rhombohedral ordered In0.8Ga0.2Sb (space group R3m) | PET-OMAD-S (machine-learned potential) | elastic stiffness constant C44 18.69 GPa | Poisson's ratio ν_H in the Hill approximation 0.284 | Vickers hardness (empirical model) 3.196 GPa
InZr2C MAX phase, tin at the indium position, 1 in 8 | DFT (PBEsol) | mean density of states in a window of roughly ±0.4 eV centred on E_F 0.314 states/eV per atom
Hg2SiO4 (space group Fddd), sheet, 2 layers | PBE+D3(BJ) | E_vac − E_CBM 4.00 eV
orthorhombic TiSi (010) surface (space group Cmmm), 6.3 Å film | DFT (PBEsol) | mean density of states in a window of roughly ±0.2 eV centred on E_F 0.753 states/eV per atom
hexagonal GaN (space group P6_3mc), neutral gallium vacancy, under +4.5% of biaxial strain in the (0001) plane, 36-atom cell | DFT-LDA | net spin magnetization integrated over the cell 2.939 μ_B | highest spin moment of any atom 0.241 μ_B
1T-HfS2 (space group P-3m1), nanosheet, 1 layer | DFT (PBEsol) | IP 6.33 eV
monoclinic ordered Hf0.5Zr0.5H2 (010) surface (space group C2/m), 3.5 Å film | DFT (PBE) | vacuum work function 2.78 eV
GaAlNAs (space group P3m1), (11-20) surface, 5.4 Å film | optB88-vdW | surface energy per unit area 0.56 J/m2
orthorhombic ordered Sn0.5Ge0.5O2 (100) surface (space group Pmn2_1), 6.1 Å film | DFT (PBEsol) | E_vac − E_CBM 6.30 eV
RuNiSi4 (space group P4/mmm), (101) surface, 12.7 Å film | DFT (PBEsol) (remark: doubtful: the cells may differ in a second way, such as a distortion that only some of them made, so their differences needn't come from the stated change) | surface energy per unit area 1.17 J/m2
alpha-Si3N4 (space group P31c), bismuth at the silicon position (site 2 of 2), 1 in 12 | SCAN (remark: doubtful: it includes the strain energy of another functional's geometry) | ΔE_sub 8.82 eV
trigonal MgGeN2 (11-20) surface (space group P3m1), 4.8 Å film | PBE+D3 (remark: doubtful: it includes the strain energy of another functional's geometry) | surface energy per unit area 1.57 J/m2